PBEsol ΔSCF on r²SCAN+rVV10 geometries predicts that a C atom (in a molecule with no bond to the surface; bonded to 2 C and S) of intact adsorbed PhSH on H-covered Ru(0001) (θ = 1 ML, fcc sites) (adsorption density 0.99 nm⁻²) (remark: its lab check passed, but had no case like this; a charge-transfer final state, so the main line may lie higher) has a binding energy of the C 1s photoemission line (zero at the Fermi level, calibrated using one measured line) of 285.13 eV.
r²SCAN+rVV10 predicts that the band of the umbrella of CH3 bonded to C (mixed with the wag of CH2 bonded to C and N; 2 modes per cell) at the reacting site before the step N-Hf(NH2)(NEtMe)2* + NH3 → N-Hf(NH2)2(NEtMe)* + HNEtMe (earlier: Hf(NEtMe)4 binds at N-H and loses NEtMe as HNEtMe, then NH3 replaces the grafted group's NEtMe with NH2, releasing HNEtMe) on β-Si3N4(0001) with 6.0 NH2 and 6.0 NH per nm² (1.5 nm² cell) has a proportion of the band due to the named motion of 72 %.
HSE06 on r²SCAN geometries gives a Zn atom (bonded to 4 O; 3.23 Å from the defect) at an O vacancy (charge +2; the missing O was bonded to 3 In; nearest metals In at 2.5 Å, In at 2.6 Å, In at 3.0 Å, Zn at 3.2 Å and Zn at 3.4 Å) in In-Ga-Zn oxide (amorphous, 3:1:2 metal atomic ratio) (remark: such values missed their lab check; a learned potential made the glass) a ⁶⁷Zn C_Q of 22.3 MHz.
optB88-vdW//rev-vdW-DF2 predicts that SiH4* → SiH3* + H* on Co/Si-terminated CoSi(100) with 3.4 preadsorbed CH2CHCH2 per nm² (supercell area of 1.17 nm²) (remark: the same calculation in rev-vdW-DF2 missed its lab check on clean surfaces' barriers; the layer rearranges into a higher form than its reference, and a lower one may exist; the clean surface's value is doubtful) has a ΔΔE_TS (covered − clean, each vs. gas phase) of 0.36 eV.
ωB97M-V//ωB97X-D3(BJ) predicts that the gas-phase dissociation NbCl5(OMe2)⁺ → NbCl4(OMe2) + Cl⁺ (remark: not checked against measurements) has a ΔE_diss(0 K) of 6.13 eV.
binary-encounter-Bethe (BEB) theory on G0W0 levels//ωB97X-D3(BJ) gives gaseous MoCp2Br2 (name: dibromobis(cyclopentadienyl)molybdenum) (remark: not checked against measurements) a σ_max (total electron-impact ionization) of 40.1 Å² and an electron energy at the ionization cross section maximum of 65 eV.
HSE06 ΔSCF gives a P atom (bonded to 1 P at 2.16 Å and 3 In at 2.48 to 2.70 Å; bonded to the added P; 2.4 Å into the InP from the interface) at P on In's site (charge +2; 0.4 Å into the InP from the interface) in a stack of In-terminated InP(001) capped with Al2O3 (remark: atoms' shifts narrowly missed their lab check; one small model of the interface; includes a wider rearrangement of the stack; atoms move off their sites) a P 2p binding energy shift with respect to the same atom without the defect of 1.34 eV.
DFT-r2SCAN gives a Zn atom (bonded to 4 O; to 5 O without the defect; 3.70 Å from the defect) at an O vacancy (charge 0; the missing O was bonded to 1 Ga and 3 Zn; nearest metals Zn at 1.4 Å, Zn at 1.8 Å, Zn at 1.8 Å, Ga at 3.2 Å and Zn at 3.2 Å) in amorphous Ga-Zn-O with Ga:Zn = 1:2 (remark: such values missed their lab check; a learned potential made the glass; includes a lasting rearrangement of the glass; the sign means little, as η is near 1) a ⁶⁷Zn C_Q of -27.1 MHz and a η (EFG) of 1.